Within TASK on r2SCAN geometries, GaAlAs2:Zn (P-4m2, 12.5% of Ga sites, [Zn] = 1.4×10²¹ cm⁻³) (periodically doped ordered alloy, neutral impurities, r2SCAN cell parameters from before doping, excluding SOC) (remark: the same calculation in HSE06 missed its lab check) is found to have an optical effective mass of the holes of 0.511 m_e and a unscreened plasma energy of 1.92 eV.
Si (Fd-3m) with Zn on 3.12% of the Si sites (1.5×10²¹ cm⁻³) (periodic array of neutral dopants, at the undoped r2SCAN lattice, no spin-orbit coupling) was studied in TASK on r2SCAN geometries (remark: the same calculation in HSE06 missed its lab check; the band is ill-defined at some k-points; the mass is rough, as the band is strongly mixed), where its optical effective mass of the holes equals 0.427 m_e and its unscreened plasma energy equals 3.16 eV.
heavily doped ZnSe (F-43m) with 3.12% substitution of Se by As ([As] = 6.9×10²⁰ cm⁻³) (neutral dopants in a periodic supercell, undoped r2SCAN lattice parameters, without SOC) was studied in DFT-r2SCAN (remark: the same calculation in HSE06 missed its lab check; the mass is rough, as the band is strongly mixed), where its optical effective mass of the holes equals 0.715 m_e and its unscreened plasma energy equals 1.15 eV.